formula; symmetry; system; functional; result
FeCl₂ (ferrous chloride); -; ultrathin sheet, lattice parameters set to CuCl₂ values; DFT-r2SCAN; maximum local spin moment 3.601 μB
Rh₂TiGe; Fm3̄m; -; DFT-PBEsol; calculated bandgap energy 0.00 eV
Nb₂Co₃NiSi₄; P4̄m2; -; DFT-PBEsol; "transverse elastic wave velocity in the polycrystal 3.820 km s⁻¹; Debye characteristic temperature from elastic data 546.6 K"
Sc₂ZrPd; P4/mmm; -; DFT (LDA); ΔHf -0.46 eV atom⁻¹
HfTiC; P4/nmm; -; RPA@r²SCAN; ΔHf -0.33 eV atom⁻¹
CaRuN₃; Cmcm; -; DFT-PBEsol; ΔHf -0.29 eV atom⁻¹
VI₃ (vanadium triiodide); -; ultrathin sheet; DFT-PBEsol; total magnetic moment per atom 0.50 Bohr magnetons per atom
Ti3Nb2C4; C2/m; -1.2% biaxial strain in the (010) plane; DFT-PBEsol; "average DOS within approximately ±0.2 eV of the Fermi level 0.349 states/eV per atom; total energy per atom referenced to zero strain 6.180 meV/atom; average in-plane stress (tensile positive) -6.617 GPa"